Calculated properties

Cd substituting for Ga (next to 3 As and 1 Sb) in GaAl2As2Sb in P1 (1 in 4) was studied in r2SCAN meta-GGA, where its lattice constant a equals 4.129 Å, its b lattice parameter equals 7.143 Å, its c equals 11.05 Å, its ⟨dNN⟩ (dopant site, 4-fold coordination) equals 2.639 Å and its per-atom volume change ΔV/V0 equals 1.315 %.
Within rVV10, Bi substituting for Mn in MnSe in P4/nmm (1 in 16) is found to have a lattice constant a of 4.089 Å, a c of 5.514 Å, a ⟨dNN⟩ (dopant site, 4-fold coordination) of 2.897 Å and a per-atom volume change ΔV/V0 of 2.830 %.
Ag3Al in R-3m was studied in r2SCAN meta-GGA, where its lattice constant a equals 2.912 Å, its c equals 54.98 Å, its volumetric mass density equals 8.651 g/cm^3, its average nearest-neighbor distance equals 2.803 Å and its closest atom–atom distance equals 2.767 Å. When Ag3Al (Mn type (cP20), P4332) is measured, the density is 8.7 g/cm³.
La6PtSe5 in C2/m was studied in r2SCAN meta-GGA, where its lattice constant a equals 7.513 Å, its b lattice parameter equals 12.96 Å and its c equals 7.491 Å.